crystal  method  density [g/cm^3]  energy above the convex hull of competing phases [meV per atom]  cohesive energy of the solid [eV per atom]
delafossite CuLaO2  DFT (r2SCAN)  5.38  19  5.87